Simulation summary

## AgCu2 [I4/mmm]
PBEsol results
volume: 13.2 Å³ per atom

## HgScRbBr6 [P312, No. 149]
r²SCAN+D3(BJ) results
volume: 35.5 Å³ per atom

## Tl4C2Se5S [P1]
PBEsol results
volume: 25.3 Å³ per atom

## Zr2InAl [Pmmm]
PBEsol results
volume: 20.0 Å³ per atom

## CdRbSbBr5Cl [P1, No. 1]
PET-OMat-S (machine-learned potential) results
volume: 39.0 Å³ per atom

## BiSc2La2Sb [I4mm, No. 107]
r2SCAN results
volume: 29.5 Å³ per atom

## Sc10FeRu [P-1]
BEEF-vdW results
volume: 21.7 Å³ per atom

## V5Te4 [I4/m]
r2SCAN results
remark: doubtful
volume: 23.1 Å³ per atom